Calculated properties

Pt5ZnAs [P4/mmm] | r2SCAN meta-GGA | plasma frequency: 4.21 eV | Fermi velocity vF (rms): 4.82 ×10⁵ m/s | resistivity–mean free path product (ρλ): 15.1 ×10⁻¹⁶ Ω m² | min. plasma freq.: 4.13 eV | ħω_p (max): 4.25 eV | ρ × λ (best axis): 14.7 ×10⁻¹⁶ Ω m²
Sc3MgPt2 [P4/mmm] | r2SCAN meta-GGA | mean Bader atomic volume of scandium: 11.9 Å³ | mean Bader atomic volume of magnesium: 18.1 Å³ | mean Bader atomic volume of platinum: 29.2 Å³
Y12Fe6Sn [Im-3] | r2SCAN meta-GGA | mean atomic volume: 25 Å^3/atom
CuScW2O8 [P-1] | r²SCAN shifted to the HSE06 gap | principal refractive index at 589 nm (8° from b): 2.27 | RI at 589 nm (34° from the c axis): 2.63 | index of refraction at 54° to the a-axis for a wavelength of 589 nm: 2.90
HgGa4Sb4Te [R3m] | r²SCAN+rVV10 | n-type DOS effective mass: 0.021 m_e | effective DOS Nc (T = 300 K): 7.9e+16 per cm³ | gap to the next-higher conduction band: 0.24 eV | hole effective mass mh*: 0.31 m_e | hole density-of-states effective mass: 0.76 m_e | valence band effective density of states Nv at 300 K: 1.6e+19 per cm³
Ca2Au4Zn3Sn [#115] | r2SCAN meta-GGA | density of states at the Fermi level with spin-orbit coupling: 0.39 per eV per atom
alpha-BaV2(P2O7)2 | r²SCAN+U | mean Bader effective charge QB of Ba: 1.71 e | mean Bader effective charge QB of V: 2.09 e | mean Bader effective charge QB of P: 3.88 e | mean Bader effective charge QB of O: -1.53 e
CsCuC2 [P42/mmc] | r2SCAN meta-GGA | electron effective mass: 0.48 m_e
KHgPdF6 [#5] | HSE06 hybrid DFT | maximum absolute site-projected moment within Pd spheres: 0.62 μ_B | maximum absolute site-projected moment within F spheres: 0.11 μ_B
Ag3Sc2SnSe6 [#12] | r2SCAN meta-GGA | 4d-projected electron count per Ag site in the occupied bands: 9.9 | centroid of the occupied Ag 4d PDOS (EF = 0): -3.73 eV | 3d-projected electron count per Sc site in the occupied bands: 1.6 | 5s-projected electron count per Sn site in the occupied bands: 1.6 | centroid of the occupied Sn 5s PDOS (EF = 0): -6.42 eV | 5p-projected electron count per Sn site in the occupied bands: 1.9
low-temperature tetragonal La2NiO4 | r²SCAN+U | 2p-projected electron count per O site in the occupied bands: 4.9 | occupied O 2p band center relative to the valence band maximum: -2.73 eV
CaSc2Ga4 [#71] | r2SCAN meta-GGA | elastic stiffness constant C44: 61.0 GPa | elastic stiffness constant C55: 35.5 GPa | elastic stiffness constant C66: 61.1 GPa